DFT results

With GGA-PBE, we obtain for tetragonal ordered AlAs0.5Sb0.5 (P-4m2) a bulk modulus B0 of 58 GPa.
Calculations on α-germanium telluride (R3m) (+3% biaxial strain in the (11-20) plane) with GGA-PBEsol yield a bulk modulus B0 of 33 GPa. Experimentally, unstrained GeTe (R3m) has a bulk modulus of 49.9 GPa.